First-principles data

low-density amorphous InGaZnO4 (5.24 g/cm³), O atom (bonded to 2 In and 2 Zn at 1.95 to 2.24 Å), quenched, defect-free, sample ID 6; DFT (r2SCAN) (remark: such values missed their lab check; a learned potential made the glass); ¹⁷O quadrupole coupling C_Q (eQV_zz/h): 1.74 MHz; EFG asymmetry parameter η: 0.33
methylated a-SiO2 representing SiOCH, with surface densities of 2.8 nm⁻² for Si-CH3 and 1.4 nm⁻² for OH, reaction O-H* + PCl3 → O-PCl2* + HCl, simulation cell cross-section 1.45 nm²; ωB97M-V//r²SCAN+rVV10 (remark: not checked against measurements; one patch of a glass that a learned potential made; the slab may have a lower form); E(adsorbed products) − E(separated reactants): -0.63 eV; net reaction energy with reactants and products at infinite separation: -0.36 eV; ΔE_des (gaseous product): 0.27 eV
β-Si3N4(0001) with 6.0 NH2 and 6.0 NH per nm², surface N atom (bonded to 2 H and Si, and to Hf of the adsorbate; donating an H bond to N; 0.1 Å above the adsorbate-free surface's top heavy atom; one of 2 alike) beside the adsorbed product of the step N-H* + N-HfCl3* → (N)2HfCl2* + HCl (earlier: HfCl4 binds at N-H and loses Cl as HCl), coverage 0.67 per nm²; HSE06 ΔSCF on r²SCAN+rVV10 geometries (remark: its lab check passed, but had no case like this; the product may have lower forms); N 1s binding energy (referenced to the vacuum level of the adsorbate-free surface, calibrated to one measured line): 402.64 eV; XPS chemical shift of N 1s from the substrate component: 2.21 eV
initially bare monoclinic ZrO2(-111), after adsorbing 3.0 HCl per nm², 1.33 nm² cell; r²SCAN+rVV10; mean net atomic charge (Bader) before modification, surface Zr that gains 1 added Cl neighbors: 2.65 e; mean net atomic charge (Bader) after modification, surface Zr with 1 added Cl neighbors: 2.66 e; dbb(Zr–O), mean over intact back bonds, before modification, surface Zr bonded to 1 added Cl: 2.133 angstrom; dbb(Zr–O), mean over intact back bonds, after modification, surface Zr bonded to 1 added Cl: 2.157 angstrom
thermal ALD of NiSi on Ni/Si-terminated NiSi(111) from Ni(tmeda)Cl2, then Si3H8, doses: 10 Pa for 2 s then 100 Pa for 10 s, with 5 s purges, tmeda: tetramethylethylenediamine; a mean-field microkinetic model on r²SCAN+rVV10//rev-vdW-DF2 (worse than guessing on published processes) (remark: this model missed its lab check; growth from the precursor alone may be false; the model has no sink for the precursor's carbon, so any that stays limits growth; no sign that the precursor is stable; some by-products' volatility is assumed; the precursor may be bound too weakly, as this method favours another spin); ALD window upper limit (scan range 50–400 °C): 175 °C
monoclinic-phase HfO2(-111) without adsorbates, one impact of a neutral 50 eV Ar atom, incident along the normal, aimed at a point 0.1 Å from the middle of the widest gap between the top atoms, on a line that passes 0.30 Å from O 2.0 Å below the top and 1.78 Å from Hf 1.5 Å below the top, slab at 0 K, depths below the host's highest atom, negative above it; r²SCAN molecular dynamics (remark: one trajectory, not a mean); projectile kinetic energy at 24.8 fs: 20.81 eV; projectile kinetic energy at 29.8 fs: 9.70 eV; projectile kinetic energy at 72.3 fs: 0.69 eV; projectile kinetic energy at 146.2 fs: 0.23 eV; projectile kinetic energy at 188.6 fs: 0.10 eV; projectile kinetic energy at 272.8 fs: 0.11 eV
bare Ir(111) slab, N atom (bonded to O, and to 3 Ir of the surface) of intact adsorbed NO, 0.98 nm⁻² coverage; r²SCAN ΔSCF on r²SCAN+rVV10 geometries (remark: not checked against measurements); shift in N 1s core ionisation energy (binding energy plus adsorbate-free surface work function) relative to nitrogen attached to 3 H in NH3 gas: 0.58 eV; N 1s BE shift due to initial-state effects, relative to N with bonds to 3 H in NH3 vapor, with the adsorbate-free surface's WF added: 6.07 eV; core-hole screening part of ΔEB(N 1s) relative to N coordinated by 3 H in NH3(g), with the adsorbate-free work function Φ added: -5.49 eV
electron-induced dipolar dissociation of gaseous MoHCl3 into Cl⁻ and MoHCl2⁺; r²SCAN-D4//ωB97X-D3(BJ) (remark: not checked against measurements); 0 K thermochemical limit for the reaction: 9.13 eV
the reaction CH3C(C)CC(CH)CH2* → CH2C(C)CC(CH)CH2* + H* on Ru(10-15); r²SCAN+rVV10//rev-vdW-DF2 (remark: the same calculation in rev-vdW-DF2 missed its lab check); ETS − EIS, with the adsorbed reactant as initial state: 0.39 eV
bare Mo(110) slab, C atom (bonded to 3 F and C) of intact adsorbed CF3COOH, 0.89 nm⁻² coverage; r²SCAN on r²SCAN+rVV10 geometries; Bader charge on C in the ground state: 1.83 e; Bader charge of C with the core hole (hole charge included): 0.85 e; increase in the adsorbate's Bader electron population with the core hole (an overestimate of the charge transfer): 0.51
reaction Rh(CO)(PF3)(g) + e⁻ → Rh(CO)⁺(g) + PF3(g) + 2e⁻; B2GP-PLYP-D3(BJ)//ωB97X-D3(BJ) (remark: not checked against measurements); 0 K thermochemical limit for the reaction: 9.61 eV
gallium nitride, N vacancy defect complexed with a Li dopant on a Ga site, spin state with total moment 1 μB for defect charge 0 and 0 μB for defect charge -1, metastable form of the defect at charge -1; hybrid DFT (HSE06) (remark: one charge is never the lowest (negative U)); mass-weighted atomic displacement between the relaxed 0 and -1 charge states: 3.71 amu^½ Å; peak atomic displacement for the 0/-1 charge-state pair: 0.27 angstrom